{"formula": "HfMgTe₂IBr", "sg": "No. 156", "case": "gap: own, wavelength: 193, period: 100, width: 30, height: 150", "xc": "Meep, on r²SCAN+D4", "193 nm extinction ratio as a wire-grid polarizer [dB]": 39.2, "transmission of the wire grid at 193 nm [%]": 26}
{"formula": "SnInAg₅", "sg": "No. 15", "xc": "Meep, on r²SCAN", "193 nm extinction ratio as a wire-grid polarizer [dB]": 6.2, "transmission of the wire grid at 193 nm [%]": 19}
{"formula": "Sn₃CrInZn₇ON₁₁", "sg": "No. 31", "case": "gap: HSE06, wavelength: 193, period: 100, width: 30, height: 150", "xc": "Meep, on r²SCAN with the gap of HSE06", "193 nm extinction ratio as a wire-grid polarizer [dB]": 60.9, "transmission of the wire grid at 193 nm [%]": 28}
{"formula": "ordered Pt₃Ga₀.₅Al₀.₅", "sg": "No. 225", "xc": "Meep, on r²SCAN", "193 nm extinction ratio as a wire-grid polarizer [dB]": 23.7, "transmission of the wire grid at 193 nm [%]": 28}
{"formula": "Pd₁₂O₆BrCl₁₁", "sg": "No. 4", "xc": "Meep, on r²SCAN with the gap of HSE06", "193 nm extinction ratio as a wire-grid polarizer [dB]": 44.4}
{"formula": "Zn4In15GaO4N16", "sg": "P1", "xc": "Meep, on r²SCAN+rVV10 with the gap of HSE06", "193 nm extinction ratio as a wire-grid polarizer [dB]": 53.5, "transmission of the wire grid at 193 nm [%]": 27}
{"formula": "L-SbOF", "sg": "No. 62", "case": "gap: HSE06, wavelength: 193, period: 100, width: 30, height: 150", "xc": "Meep, on r²SCAN with the gap of HSE06", "193 nm extinction ratio as a wire-grid polarizer [dB]": 39.6, "transmission of the wire grid at 193 nm [%]": 29}
{"formula": "Y₂BaS₄", "sg": "No. 62", "xc": "Meep, on r²SCAN with the gap of HSE06", "193 nm extinction ratio as a wire-grid polarizer [dB]": 36.9, "transmission of the wire grid at 193 nm [%]": 23}
{"formula": "Ga₂In₇CdON₉", "sg": "No. 1", "xc": "Meep, on r²SCAN with the gap of HSE06", "remark": "a lower bound", "193 nm extinction ratio as a wire-grid polarizer [dB]": 64.4}
{"formula": "Cs2GaAlSe4", "sg": "C2", "xc": "Meep, on r²SCAN with the gap of HSE06", "193 nm extinction ratio as a wire-grid polarizer [dB]": 33.3, "transmission of the wire grid at 193 nm [%]": 24}
{"formula": "L12 PtNi₃", "xc": "Meep, on r²SCAN", "193 nm extinction ratio as a wire-grid polarizer [dB]": 15.2, "transmission of the wire grid at 193 nm [%]": 25}
{"formula": "Ga₂Mg₂SrN₄", "sg": "No. 83", "xc": "Meep, on r²SCAN with the gap of HSE06", "193 nm extinction ratio as a wire-grid polarizer [dB]": 41.2, "transmission of the wire grid at 193 nm [%]": 27}
{"formula": "PdBi₃Ge₂Sb₃O₁₈", "sg": "No. 149", "xc": "Meep, on r²SCAN+rVV10 with the gap of HSE06", "193 nm extinction ratio as a wire-grid polarizer [dB]": 45.0, "transmission of the wire grid at 193 nm [%]": 27}
{"formula": "L12 HfPt3", "sg": "Pm-3m", "xc": "Meep, on r²SCAN", "193 nm extinction ratio as a wire-grid polarizer [dB]": 18.4, "transmission of the wire grid at 193 nm [%]": 29}
{"formula": "Ga₂Ba₆O", "sg": "No. 14", "xc": "Meep, on r²SCAN", "193 nm extinction ratio as a wire-grid polarizer [dB]": 2.1, "transmission of the wire grid at 193 nm [%]": 15}
{"formula": "Pd5Au2O8", "sg": "P-1", "case": "gap: own, wavelength: 193, period: 100, width: 30, height: 150", "xc": "Meep, on r²SCAN with the gap of VASP's r²SCAN", "193 nm extinction ratio as a wire-grid polarizer [dB]": 25.9, "transmission of the wire grid at 193 nm [%]": 28}
{"formula": "SrTa2N4", "sg": "P21", "xc": "Meep, on r²SCAN with the gap of HSE06", "193 nm extinction ratio as a wire-grid polarizer [dB]": 51.1, "transmission of the wire grid at 193 nm [%]": 27}
{"formula": "MnNi₂O₃", "sg": "No. 164", "xc": "Meep, on r²SCAN with the gap of HSE06", "193 nm extinction ratio as a wire-grid polarizer [dB]": 14.4, "transmission of the wire grid at 193 nm [%]": 39}
{"formula": "Ca₂TeBr₂", "sg": "No. 160", "xc": "Meep, on r²SCAN with the gap of HSE06", "193 nm extinction ratio as a wire-grid polarizer [dB]": 34.2, "transmission of the wire grid at 193 nm [%]": 26}
{"formula": "Sb3AsO6", "sg": "R-3m", "xc": "Meep, on r²SCAN+rVV10 with the gap of HSE06", "193 nm extinction ratio as a wire-grid polarizer [dB]": 35.5, "transmission of the wire grid at 193 nm [%]": 24}
{"formula": "ordered InSb₀.₇₅P₀.₂₅", "sg": "No. 25", "xc": "Meep, on r²SCAN+rVV10", "193 nm extinction ratio as a wire-grid polarizer [dB]": 10.8, "transmission of the wire grid at 193 nm [%]": 28}